According to DFT (PBEsol), hexagonal SmAgPb (space group No. 186) (+1.5% shear strain between [1-100] and [0001]) (remark: doubtful: the cells may be in different spin or electronic states, so their differences needn't come from the stated change) has an energy difference ΔE with respect to the unstrained lattice of -2.338 meV per atom.

At the LDA+SOC level, Rb2PdH6 (space group Fm-3m) (-1% biaxial strain in the (001) plane) shows an energy difference ΔE with respect to the unstrained lattice of 0.283 meV per atom and a half-trace of the in-plane stress tensor (compression negative) of -0.292 GPa.

According to EAM (force field), C14 TaCo2 (space group P63/mmc) (+2.4% biaxial strain in the (10-10) plane) has an energy difference ΔE with respect to the unstrained lattice of 12.81 meV per atom and a half-trace of the in-plane stress tensor (compression negative) of 6.354 GPa.

According to WC, O3-NaCoO2 (-0.5% uniaxial strain along [1-100]) has an energy difference ΔE with respect to the unstrained lattice of 0.197 meV per atom and a uniaxial stress σ (positive in tension) of -1.360 GPa.

At the MEAM (force field) level, tetragonal CoPt2 (space group No. 139) (+2% biaxial strain in the (001) plane, other dimensions held) shows an energy difference ΔE with respect to the unstrained lattice of 18.52 meV per atom and a half-trace of the in-plane stress tensor (compression negative) of 9.983 GPa.

According to EAM (force field), orthorhombic TiWMoCo (space group No. 44) (+1% uniaxial strain along [010]) has an energy difference ΔE with respect to the unstrained lattice of 1.100 meV per atom and a uniaxial stress σ (positive in tension) of 2.316 GPa.

According to PET-OMat-S (machine-learned potential), tetragonal GdMnSi (space group No. 129) (-0.5% biaxial strain in the (100) plane) has an energy difference ΔE with respect to the unstrained lattice of 0.276 meV per atom and a half-trace of the in-plane stress tensor (compression negative) of -0.499 GPa.

At the PET-OMat-S (machine-learned potential) level, W2SO5 (space group P4mm) (+2.4% shear strain between [001] and [110]) shows an energy difference ΔE with respect to the unstrained lattice of 0.252 meV per atom and a stress in shear of 0.144 GPa.

At the MACE-MPA-0 (machine-learned potential) level, rhombohedral Zn2V3MnO8 (space group No. 166) (+1.5% biaxial strain in the (0001) plane, other dimensions held) shows an energy difference ΔE with respect to the unstrained lattice of 5.308 meV per atom and a half-trace of the in-plane stress tensor (compression negative) of 4.845 GPa.

At the rigid-ion Morse (force field) level, tetragonal SrCu2O2 (space group No. 141) (-2% biaxial strain in the (100) plane) shows an energy difference ΔE with respect to the unstrained lattice of 6.918 meV per atom and a half-trace of the in-plane stress tensor (compression negative) of -4.278 GPa.

According to MACE-MPA-0 (machine-learned potential), trigonal TiCo2NiSi5 (space group No. 156) (+1.6% uniaxial strain along [11-20]) has an energy difference ΔE with respect to the unstrained lattice of 1.761 meV per atom and a uniaxial stress σ (positive in tension) of 2.595 GPa.

At the PET-OMat-S (machine-learned potential) level, Ga2Al2N3P (space group Cm) (+2% uniaxial strain along [001], other dimensions held) shows an energy difference ΔE with respect to the unstrained lattice of 3.558 meV per atom and a uniaxial stress σ (positive in tension) of 4.193 GPa.

At the SevenNet-0 (machine-learned potential) level, WCrNi6 (space group Pmm2) (+2% uniaxial strain along [010], other dimensions held) shows an energy difference ΔE with respect to the unstrained lattice of 4.631 meV per atom and a uniaxial stress σ (positive in tension) of 6.270 GPa.

According to PET-OMAD-S+D3(BJ) (machine-learned potential), rhombohedral MgGeO3 (space group No. 146) (-1.2% biaxial strain in the (0001) plane) has an energy difference ΔE with respect to the unstrained lattice of 3.699 meV per atom and a half-trace of the in-plane stress tensor (compression negative) of -5.306 GPa.

According to PET-OMAD-S (machine-learned potential), NbPdSi (space group Pnma) (-1% biaxial strain in the (001) plane) has an energy difference ΔE with respect to the unstrained lattice of 2.909 meV per atom and a half-trace of the in-plane stress tensor (compression negative) of -3.178 GPa.

At the DFT (PBEsol) level, hexagonal Hf2S (space group No. 194) (-0.8% uniaxial strain along [1-100]) shows an energy difference ΔE with respect to the unstrained lattice of 0.756 meV per atom and a uniaxial stress σ (positive in tension) of -1.288 GPa.

At the PET-OMat-S (machine-learned potential) level, Ti2NbCo6Ni3 (space group R3m) (-1% biaxial strain in the (11-20) plane) shows an energy difference ΔE with respect to the unstrained lattice of 2.684 meV per atom and a half-trace of the in-plane stress tensor (compression negative) of -3.678 GPa.

At the MACE-MPA-0 (machine-learned potential) level, tetragonal Co4Ga (space group No. 87) (-1.2% biaxial strain in the (001) plane) shows an energy difference ΔE with respect to the unstrained lattice of 2.268 meV per atom and a half-trace of the in-plane stress tensor (compression negative) of -2.749 GPa.

At the r²SCAN+D3(BJ) level, trigonal Zr2TiS4Se2 (space group No. 156) (+2% uniaxial strain along [11-20]) shows an energy difference ΔE with respect to the unstrained lattice of 3.268 meV per atom and a uniaxial stress σ (positive in tension) of 2.399 GPa.

At the DFT (r2SCAN) level, Pd7PbP2 (space group I4/mmm) (-2.4% biaxial strain in the (001) plane) shows an energy difference ΔE with respect to the unstrained lattice of 15.90 meV per atom and a half-trace of the in-plane stress tensor (compression negative) of -6.253 GPa.

At the MACE-MPA-0+D3(BJ) (machine-learned potential) level, chalcopyrite AgGaS2 (+1.6% biaxial strain in the (100) plane, other dimensions held) shows an energy difference ΔE with respect to the unstrained lattice of 4.243 meV per atom and a half-trace of the in-plane stress tensor (compression negative) of 1.925 GPa.

According to EAM (force field), tetragonal FeCoPd6 (space group No. 123) (-2.25% biaxial strain in the (001) plane, other dimensions held) has an energy difference ΔE with respect to the unstrained lattice of 19.83 meV per atom and a half-trace of the in-plane stress tensor (compression negative) of -10.54 GPa.

At the DFT (PBEsol) level, rhombohedral RbKSrCr2O8 (space group No. 160) (+3% biaxial strain in the (0001) plane) shows an energy difference ΔE with respect to the unstrained lattice of 5.846 meV per atom and a half-trace of the in-plane stress tensor (compression negative) of 1.950 GPa.

According to hybrid DFT (HSE06), tetragonal Cd2InVAs4 (space group No. 82) (+1.5% biaxial strain in the (001) plane, other dimensions held) has an energy difference ΔE with respect to the unstrained lattice of 4.733 meV per atom and a half-trace of the in-plane stress tensor (compression negative) of 1.855 GPa.